DFT results

HSEsol predicts that a 2D sheet of NiSe2 has a calculated widest gap near the Fermi level of 0.508 eV and a calculated gap between filled and empty levels of 0.508 eV. DFT-r2SCAN gives Rb2VF2Br4 (space group No. 139) a volume of 29.6 Å³/atom. DFT-PBEsol gives RbGaPH (space group P3m1) (remark: without LO-TO splitting) a top optical phonon of 1601 cm-1. PBEsol+DMFT gives the (110) surface of Ni4Si (space group I4/m) (3.8 Å film) a largest lasting moment of a d shell in the paramagnet of 0.221 μB, a largest instantaneous moment of a d shell of 0.989 μB and a mass enhancement of the quasiparticles of 1.901.